* GaAs (F-43m), Se on As's site at the antiphase boundary on (110), after sliding sideways from the ideal structure, charge +1, relative to its site in the bulk: r2SCAN (VASP) (remark: not checked against measurements) segregation energy at a site with 1 arsenic and 3 gallium neighbours, 1.1 Å from the fault centre 0.387 eV, site energy at 3.0 Å from the fault center with 4 Ga neighbors -0.042 eV, site energy at 5.0 Å from the fault center with 4 Ga neighbors 0.006 eV, site energy at 7.0 Å from the fault center with 4 Ga neighbors -0.011 eV
* wurtzite-type Al$_{0.75}$Sc$_{0.25}$N with magnesium substituted on 8.33% and hafnium on 8.33% of the cation sites, zero external stress, random alloy modelled by one Al$_{28}$Sc$_{12}$Hf$_{4}$Mg$_{4}$N$_{48}$ SQS: r2SCAN+rVV10 piezoelectrically stiffened longitudinal sound velocity along the c axis 7.84 km s⁻¹
* clean (110)-oriented RuAl surface, I atom (bonded to Ti, and to 2 Ru of the surface; one of 3 alike) of intact adsorbed TiI4, coverage = 1.00/nm2: PBEsol ΔSCF on r2SCAN+rVV10 geometries (remark: not checked against measurements; partly dissociated, with a bond stretched by over 18%; at best metastable, as a reacted form is lower) core-level I 3d5/2 binding-energy shift (relative to I bonded to Ti in gaseous titanium tetraiodide, after adding the adsorbate-free surface's work function) -1.35 eV
* beta-Si3N4 (P63/m), N on Si's site, charge -1, C1 symmetry, local vibrational mode: the 2nd highest of 2 found about its light atoms, mostly of atoms other than the defect's N, in a phonon gap: RPBE at r2SCAN's lattice (remark: its lab check passed, but had no case like this; the defect has a further local mode, which wasn't calculated) harmonic vibrational wavenumber 798 cm-1